Calculated properties

formula & symmetry & case & theory & remark & result \\
\hline
B2 Ga1 N1 Sb2 & No. 156 & - & r2SCAN meta-GGA & - & ΔHf 0.15 eV/atom \\
BaLaNO & Pca21 & - & MACE-MPA-0 (machine-learned potential) & doubtful: it relaxed to a cell whose proportions differ from the given one's by over 8% & ΔHf -1.97 eV/atom \\
Pd4In3Sn3 & P2/c & - & HISS & - & DOS within ~0.4 eV of EF 0.297 states/eV per atom \\
Ag1 Ba1 Ga2 Pb1 & No. 44 & - & DFT (PBEsol) & doubtful: it relaxed to a cell whose proportions differ from the given one's by over 8% & DOS within ~0.2 eV of EF 0.421 states/eV per atom \\
Co2 Ti5 & No. 15 & -1% [010] uniaxial strain & r2SCAN meta-GGA & doubtful: the average over energy may be far from the value at the Fermi level itself, and can even change the other way & DOS within ~0.4 eV of EF 0.866 states/eV per atom \\
α-MoB2 & P6/mmm & +1.5% biaxial strain in the (11-20) plane & WC & - & DOS within ~0.2 eV of EF 0.505 states/eV per atom; mean Fermi velocity ⟨vF⟩ 6.284 10⁵ m/s; E_strain 7.503 meV per atom; average in-plane stress (tensile positive) 9.132 GPa \\
B2 Ni4 Pd1 Pt1 & No. 38 & (001) plane strained biaxially by +1.6%, remaining dimensions unchanged & DFT (PBEsol) & - & DOS within ~0.2 eV of EF 0.693 states/eV per atom; E_strain 8.479 meV per atom; average in-plane stress (tensile positive) 7.931 GPa \\
indium disilicate (In2Si2O7) & No. 12 & -4.5% (010) biaxial strain & AK13 & doubtful & orientationally averaged effective hole mass (harmonic average) 2.950 m0 \\
Cu1 In1 Se3 Zn1 & No. 8 & - & r2SCAN meta-GGA & - & mean In-site bond distance (CN = 4) 2.618 Å \\
Na3 O4 Pu1 & No. 69 & - & AM05+U & - & magnetic moment 0.38 μ_B/atom \\
Be1 Cd4 S5 & No. 82 & +2.25% (001) biaxial strain & DFT (PBEsol) & - & atomic volume 22.3 A^3/atom \\
La3Ni2 & I4/mmm & - & HSE06 hybrid DFT & - & softest optical mode frequency at q = 0 (negative if unstable) 26.73 cm^-1 \\
Ba1 F1 Sc1 Si1 & No. 129 & - & PET-MAD-S 1.6 (machine-learned potential) & - & atomic volume 25.5 A^3/atom \\
Be1 Cd3 S3 Te1 & No. 38 & - & PET-OMAD-S+D3(BJ) (machine-learned potential) & - & GH 19.89 GPa; Young's modulus (Voigt–Reuss–Hill average) 54.04 GPa; Poisson's ratio (Hill) 0.358; vL (polycrystal) 4.198 km s⁻¹; shear sound speed (polycrystalline) 1.972 km s⁻¹; elastic Debye temperature θD 231.9 K \\
Y6As2SbBi3 & C2/m & - & r2SCAN meta-GGA & - & atomic volume 28.9 A^3/atom \\
C4H10Br2CuN10 & P-1 & at 8 GPa & HSE06+D3(BJ) & - & calculated VBM–CBM gap 2.91 eV \\